Simulation summary

When Mo3S5Te [P3m1] is calculated with rVV10, the bulk modulus is 51 GPa.
When Li3AgAu2At6 [P31m] is calculated with PET-MAD-S 1.6 (machine-learned potential), the volume is 37.6 Å³/atom.
When LaYSn2 [P4/mmm] (in the LaYAl2 lattice) is calculated with rMS-RPBEl, the density of states within about 0.2 eV of the Fermi level is 1.292 states/eV per atom and the mean Fermi velocity is 3.270 10⁵ m/s.
When RbNa2CuO2 [I4/mmm] is calculated with GAM (remark: doubtful: it relaxed to a cell whose proportions differ from the given one's by over 8%), the volume is 18.4 Å³/atom.